DFT results

Compound  System  Method  Remark  Result
gas-phase dissociative ionization e⁻ + MoO2(Me-amd)2 → MoO(Me-amd)2 + O⁺ + 2 e⁻  Me-amd: N,N'-dimethylacetamidinato  B2GP-PLYP-D3(BJ)//ωB97X-D3(BJ)  not checked against measurements  thermodynamic threshold (T = 0 K) 19.05 eV
MoO2Cl2* on Si-terminated tetragonal MoSi2(112) with Cl* preadsorbed at 8.1 nm⁻²  surface cell area 1.24 nm²  optB88-vdW//rev-vdW-DF2  the same calculation in rev-vdW-DF2 missed its lab check on clean surfaces; the surface itself rearranges; the layer rearranges into a higher form than its reference, and a lower one may exist; it may split as it lands; the layer has a lower arrangement that the search missed; may include a further rebuilding of the surface  E_ads (negative if bound) -1.12 eV